DFT results

Compound & Space group & Functional & 44 component of the elastic stiffness tensor in Voigt notation [GPa] & 55 component of the elastic stiffness tensor in Voigt notation [GPa] & 66 component of the elastic stiffness tensor in Voigt notation [GPa] & 15 component of the elastic stiffness tensor in Voigt notation [GPa] & 25 component of the elastic stiffness tensor in Voigt notation [GPa] & 35 component of the elastic stiffness tensor in Voigt notation [GPa] \\
\hline
C6H10BaNiO11 & Cc & r2SCAN+U+rVV10 & 14.5 & 11.1 & 17.3 & 4.3 & 1.1 & 2.0 \\